Computed values

Calculations on a (11-20)-oriented rhombohedral CrNaSe2 surface (R-3m) (7.6-Å-thick slab) with HSEsol yield an electron affinity (EA) of 4.11 eV. Calculations on cubic Zn3LiAg4 (Im-3m) with AM05 yield a volume of 14.9 Å³/atom. With DFT-r2SCAN, we obtain for a (100)-oriented β-GaCuO2 surface (5.3-Å-thick slab) an ionization energy of 4.67 eV. With HSEsol, we obtain for a (010)-oriented monoclinic TiZrO4 surface (P2_1/m) (3.8-Å-thick slab) an electron affinity (EA) of 3.03 eV.